Task: estimate the r²SCAN result for GeSi7 (P-4m2) (+3% biaxial strain in the (001) plane).
Answer: lowest zone-center optical phonon frequency (negative if imaginary) 115.4 1/cm, orientation-averaged phonon thermal conductivity at room temperature 64.37 W m-1 K-1, κ_L (⊥ c, 300 K) 75.70 W m-1 K-1, phonon thermal conductivity along the c-axis at room temperature 41.72 W m-1 K-1 and average κ_L at room temperature (isotopically pure) 71.48 W m-1 K-1

Q: What does PBEsol give for Sc3As2S (Immm) (-2% biaxial strain in the (100) plane) (remark: doubtful: the average over energy may be far from the value at the Fermi level itself, and can even change the other way)?
A: The density of states N(E) averaged over approximately E_F ± 0.2 eV is 0.289 states/eV per atom.

Task: estimate the vdW-DF-cx result for ScKO2 (P4/nmm).
Answer: theoretical E_gap 3.70 eV

Task: estimate the PET-MAD-S 1.6 (machine-learned potential) result for Pb3Sn2S2Te3 (Cm).
Answer: lowest zone-center optical phonon frequency (negative if imaginary) 27.64 1/cm